Simulation summary

## FrCuCl$_{3}$ [#15], neutral copper-site vacancy, supercell of 30 atoms
r2SCAN+D3(BJ) results
total magnetic moment per cell: 7 μB
largest single-site spin moment (m$_{max}$): 0.805 μB

## skippenite (Bi$_{2}$Se$_{2}$Te) [#166], carbon at the selenium position, 1 out of 14
rVV10 results
remark: doubtful: the moment doesn't fit the electron count, so bands are partly filled on this k-mesh
total magnetic moment per cell: 0.620 μB
largest single-site spin moment (m$_{max}$): 0.503 μB

## orthorhombic LaInO$_{3}$, rhenium at the indium position, 1 out of 8
r2SCAN+rVV10 results
total magnetic moment per cell: 2 μB

## CaMoSiO$_{5}$ [#15], indium at the silicon position, 1 out of 4
Hartree-Fock results
total magnetic moment per cell: 7 μB
largest single-site spin moment (m$_{max}$): 1.373 μB

## ZnIn2S2Se2 [P1], P substituting for S (site 2 of 2), 1 in 10
r2SCAN results
total magnetic moment per cell: 1 μB
largest single-site spin moment (m$_{max}$): 0.470 μB

## Ra$_{2}$YOsO$_{6}$ [#139], neutral yttrium-on-radium antisite defect, supercell of 40 atoms
GAM results
remark: not the ground state
total magnetic moment per cell: 11 μB
largest single-site spin moment (m$_{max}$): 1.881 μB

## MgCd2O3 [Cmc21], Ag substituting for Cd, 1 in 12
PBEsol results
total magnetic moment per cell: 1 μB
largest single-site spin moment (m$_{max}$): 0.342 μB

## In$_{3}$GaSe$_{4}$ [#160], bromine at the selenium position (site 3 of 4), 1 out of 16
SOGGA11 results
remark: doubtful: the moment doesn't fit the electron count, so bands are partly filled on this k-mesh
total magnetic moment per cell: 0.556 μB
largest single-site spin moment (m$_{max}$): 0.050 μB

## α-UO$_{3}$ [#164], neutral interstitial hydrogen atom, supercell of 36 atoms
r2SCAN results
total magnetic moment per cell: 1 μB
largest single-site spin moment (m$_{max}$): 0.394 μB

## NaBaGaF$_{6}$ [#149], neutral interstitial hydrogen atom, supercell of 27 atoms
PBEsol results
total magnetic moment per cell: 1 μB

## MnCu$_{3}$Te$_{4}$ [#215], neutral manganese-site vacancy, supercell of 32 atoms
HSE06 results
total magnetic moment per cell: 8.538 μB
largest single-site spin moment (m$_{max}$): 4.133 μB

## Ni$_{3}$Cu [#12], zinc at the copper position, 1 out of 9
r2SCAN results
remark: doubtful
total magnetic moment per cell: 17.76 μB

## ferroelectric LiTaO$_{3}$, aluminum at the lithium position, 1 out of 8
PBEsol results
remark: doubtful: the moment doesn't fit the electron count, so bands are partly filled on this k-mesh
total magnetic moment per cell: 0.628 μB
largest single-site spin moment (m$_{max}$): 0.065 μB

## Ti5Pt5Ge3Si2 [R3m], Au substituting for Pt (site 2 of 5), 6.67% Au
r2SCAN+D3(BJ) results
remark: doubtful
total magnetic moment per cell: 1 μB
largest single-site spin moment (m$_{max}$): 0.432 μB

## CdCN$_{2}$ [#166], germanium at the nitrogen position, 1 out of 16
LDA results
remark: doubtful
total magnetic moment per cell: 0.355 μB
largest single-site spin moment (m$_{max}$): 0.106 μB

## MgSe [P42/mnm], P substituting for Se, 1 in 16
MS2 results
total magnetic moment per cell: 1 μB
largest single-site spin moment (m$_{max}$): 0.316 μB

## Li2ZnSnS4 [Pc], Pb substituting for Li (site 1 of 2), 1 in 8
LDA results
remark: doubtful: the moment doesn't fit the electron count, so bands are partly filled on this k-mesh
total magnetic moment per cell: 0.854 μB
largest single-site spin moment (m$_{max}$): 0.131 μB

## SrPuO4 [R-3m], neutral O vacancy (10-fold site), 24-atom cell
PBEsol results
total magnetic moment per cell: 10 μB
largest single-site spin moment (m$_{max}$): 2.502 μB

## hexagonal Ni$_{3}$In, cadmium at the indium position, 1 out of 6
HSE06 results
remark: doubtful
total magnetic moment per cell: 12.37 μB

## Al$_{6}$BAs$_{7}$ [#160], neutral boron-site vacancy, supercell of 56 atoms
r2SCAN results
total magnetic moment per cell: 1 μB
largest single-site spin moment (m$_{max}$): 0.101 μB

## Bi$_{2}$FeAlO$_{6}$ [#148], cobalt at the iron position, 1 out of 4
PBEsol+SOC results
remark: not the ground state
total magnetic moment per cell: 14.98 μB
largest single-site spin moment (m$_{max}$): 3.949 μB
magnitude of the largest atomic orbital magnetic moment: 0.019 μB

## Mg$_{3}$BN$_{3}$ [#123], phosphorus at the boron position, 1 out of 8
HISS results
remark: doubtful
total magnetic moment per cell: 2 μB

## KAuC$_{2}$ [#123], neutral gold-site vacancy, supercell of 32 atoms
PBEsol results
remark: doubtful: the moment doesn't fit the electron count, so bands are partly filled on this k-mesh
total magnetic moment per cell: 0.670 μB
largest single-site spin moment (m$_{max}$): 0.107 μB

## Cd$_{2}$GeAs$_{4}$ [#62], vanadium at the cadmium position, 1 out of 8
LDA+U results
total magnetic moment per cell: 3.002 μB
largest single-site spin moment (m$_{max}$): 2.624 μB

## orthorhombic BaSi$_{2}$ [#62], titanium at the silicon position (site 2 of 3), 1 out of 16
r2SCAN results
total magnetic moment per cell: 2 μB
largest single-site spin moment (m$_{max}$): 1.235 μB

## GaAl$_{3}$As$_{4}$ [#156], neutral arsenic-site vacancy (site 4 of 8), supercell of 64 atoms
PBEsol results
remark: doubtful: the moment doesn't fit the electron count, so bands are partly filled on this k-mesh
total magnetic moment per cell: 0.778 μB
largest single-site spin moment (m$_{max}$): 0.065 μB

## TaVO$_{5}$ [#129], neutral vanadium-site vacancy, supercell of 28 atoms
LDA results
total magnetic moment per cell: 5 μB
largest single-site spin moment (m$_{max}$): 0.955 μB

## Na3TeH [Pm-3m], As substituting for Te, 1 in 8
PBEsol results
total magnetic moment per cell: 1 μB
largest single-site spin moment (m$_{max}$): 0.578 μB

## FrRb$_{3}$Te$_{2}$ [#115], iodine at the tellurium position, 1 out of 8
r2SCAN+rVV10 results
remark: doubtful
total magnetic moment per cell: 0.242 μB
largest single-site spin moment (m$_{max}$): 0.007 μB

## KNaPdSe$_{2}$ [#36], silver at the palladium position, 1 out of 6
r2SCAN+rVV10 results
total magnetic moment per cell: 1 μB
largest single-site spin moment (m$_{max}$): 0.185 μB

## Sc4In3N7 [Imm2], C substituting for N (site 3 of 7), 1 in 14
HSE06 results
remark: doubtful
total magnetic moment per cell: 0.500 μB
largest single-site spin moment (m$_{max}$): 0.128 μB

## Ca$_{2}$CdO$_{3}$ [#164], chlorine at the oxygen position (next to 3 Ca and 3 Cd), 1 out of 12
mTASK results
remark: doubtful: the moment doesn't fit the electron count, so bands are partly filled on this k-mesh
total magnetic moment per cell: 0.778 μB
largest single-site spin moment (m$_{max}$): 0.092 μB